{"compound": "rhombohedral IrAl3", "space_group": "R-3m", "method": "SevenNet-l3i5 (machine-learned potential)", "mean atomic volume [Å³/atom]": 15.4}